Calculated properties

compound  case  method  remark  ¹⁷O quadrupole coupling constant (C_Q) [MHz]  quadrupolar asymmetry
glassy InGaZnO$_4$  O atom (bonded to 2 In and 2 Zn; 3.81 Å from the defect) at interstitial H (charge -1; as a hydroxyl; nearest metals In at 2.5 Å, Ga at 2.6 Å, Ga at 2.7 Å, In at 2.8 Å and Ga at 2.9 Å)  r2SCAN  such values missed their lab check; a learned potential made the glass; metals trap two of the electrons, and in HSE06 such forms are almost never as stable as charge +1  -3.30  0.41